Q: What does MACE-MPA-0+D3(BJ) (machine-learned potential) give for wolframite-type GaTaO4 [No. 13]?
A: The shear modulus (Hill average) is 85.07 GPa, the Young's modulus (Hill average) is 222.5 GPa, the Poisson's ratio (Hill average) is 0.308, the longitudinal speed of sound in a polycrystal is 6.166 km/s, the transverse speed of sound in a polycrystal is 3.248 km/s and the elastic Debye temperature is 489.1 K.